DFT results

## the gas-phase oxidative addition WCp2 + HBr → WHCp2Br
ωB97X-D3(BJ) results
separation in the product of the bromine and hydrogen atoms whose bond was cleaved: 2.84 Å
residual Br···H Mayer bond order in the product after cleavage of that bond: 0.00
r(W–Br) for the bond formed in the product: 2.60 Å
Mayer bond order of the new W-Br bond in the product: 0.78
r(W–H) for the bond formed in the product: 1.69 Å
Mayer bond order of the new W-H bond in the product: 0.88

## the reactant complex of the gas-phase oxidative addition Co(CO)2(NO) + HBr → CoHBr(CO)2(NO), singlet
ωB97X-D3(BJ) results
remark: spin-contaminated
Br–H separation for the bond that undergoes scission in the reaction: 1.42 Å
Mayer bond order of the Br–H bond broken in the reaction: 0.96
r(Co–Br) for the bond made in the reaction: 2.57 Å
Mayer bond order for the cobalt–bromine bond established in the course of the reaction: 0.34
r(Co–H) for the bond made in the reaction: 3.22 Å
Mayer bond order for the cobalt–hydrogen bond established in the course of the reaction: 0.00

## the reactant complex of the gas-phase oxidative addition Rh(CH2CHCH2)(CO) + HBr → RhH(CH2CHCH2)Br(CO), singlet
ωB97X-D3(BJ) results
Br–H separation for the bond that undergoes scission in the reaction: 1.43 Å
Mayer bond order of the Br–H bond broken in the reaction: 0.95
r(Rh–Br) for the bond made in the reaction: 2.51 Å
Mayer bond order for the rhodium–bromine bond established in the course of the reaction: 0.38
r(Rh–H) for the bond made in the reaction: 3.21 Å
Mayer bond order for the rhodium–hydrogen bond established in the course of the reaction: 0.00